Computed values

TcMn<sub>3</sub>Sb<sub>2</sub>(001) [P-4m2]
functional: PET-MAD, on a structure that it relaxed and DFT didn't
C adsorption energy from a machine-learned potential (structure relaxed with the same potential): 3.12 eV
MLIP adsorption energy of CO (MLIP-relaxed structure): -2.17 eV
adsorption energy difference E<sub>ads</sub>(C) − E<sub>ads</sub>(CO) from MLIP relaxations: 5.28 eV

Si: silicon with 1 As and 1 B added, and 1 Si removed, in charge state −1, structure ed2117
functional: our DFT code (PBEsol)
ΔE vs. initial structure: -0.49 eV

Ag(111) at 300 °C and 100 Pa
functional: RPBE
remark: counted from water less hydrogen
energy of O(ads): 2.23 eV

Er<sub>2</sub>Ni<sub>2</sub>Ga [Immm]
functional: r²SCAN
enthalpy of formation: -0.61 eV/atom

Cs<sub>2</sub>TiF<sub>6</sub> [P-3m1]
functional: r²SCAN
enthalpy of formation: -3.55 eV/atom

sulvanite-type Cu<sub>3</sub>VTe<sub>4</sub>
functional: r2SCAN+rVV10
cell volume per atom: 25.0 Å^3/atom

F/Si<sub>2</sub>Ge<sub>1</sub>/Br stack carrying 6E12 electrons/cm²
functional: r²SCAN
electric-field-induced band gap shift: -108 meV

Cu<sub>2</sub>MgO<sub>4</sub> [P-1]
functional: r2SCAN+rVV10
theoretical minimum direct band gap: 0.94 eV

{Ca<sub>8</sub>Y<sub>4</sub>}[Hf<sub>8</sub>](Al<sub>12</sub>)O<sub>48</sub> (dopant: Ce)
functional: VASP (PBE)
lattice parameter a of the host crystal: 12.538 angstrom
emission energy: 2.823 eV
vibrational broadening at 300 K: 209 meV

diamond (111) terminated with 2/3 F and 1/3 H under −2% strain
functional: GGA-PBEsol
energy change upon grafting: 0.709 eV per site

La<sub>4</sub>Lu [I4/m]
functional: r2SCAN+rVV10
net magnetization: 0.00 μB per atom

Ti Σ7(21-30) with Ni and Ru
functional: VASP (PBEsol)
grain boundary formation energy: -0.398 J m⁻²
work of separation per unit area: 4.01 J m⁻²
average segregation energy: -1.04 eV per solute